hexagonal BaInP (P63/mmc) / DFT-HSE06 / calculated E_gap: 0.00 eV
Ag3PS4 (P-43m) / DFT-PBEsol / isotropic shear modulus μ (Hill approximation): 14.61 GPa / VRH-averaged elastic modulus E: 40.80 GPa / elastic stiffness constant C11: 79.28 GPa / elastic stiffness constant C12: 59.15 GPa / elastic stiffness constant C44: 18.75 GPa / Voigt-Reuss-Hill Poisson ratio ν_VRH: 0.397
tetragonal Fe2NiZnP (P4/mmm) / SOGGA (remark: not the ground state) / net spin moment: 0.78 μB/atom
tetragonal Sr2AgAuBi2 (P-4m2) / DFT-PBEsol / elastic stiffness constant C33: 81.35 GPa / elastic stiffness constant C44: 18.71 GPa / Voigt-Reuss-Hill Poisson ratio ν_VRH: 0.309 / speed of sound (longitudinal, polycrystalline): 2.999 km/s / polycrystalline transverse sound velocity: 1.575 km/s / Debye characteristic temperature from elastic data: 170.0 K
hexagonal MgMoN2 (P63/mmc), -0.5% axial strain in the [11-20] direction / TASK / effective mass of electrons: 0.57 m_e
hexagonal BaCuSb (P63/mmc), +1.5% equibiaxial strain in (10-10) / DFT-PBEsol / calculated density: 6.240 g/cc / average nearest-neighbor distance ⟨dNN⟩: 2.910 Å / shortest bond length from Sb to its first coordination sphere: 2.613 Å / maximum distance from Sb to its first-shell neighbors: 2.640 Å
Mn3Pt4Ni4 (Immm), -0.75% biaxial strain in the (001) plane / SevenNet-l3i5 (machine-learned potential) (remark: not the ground state; doubtful: it relaxed to a cell whose proportions differ from the given one's by over 8%) / strain energy per atom: 1.160 meV atom⁻¹ / direction-averaged in-plane stress σip (positive for tension): -1.851 GPa
tetragonal FePt2Ni (P4/mmm) / rMS-RPBEl / net spin moment: 1.26 μB/atom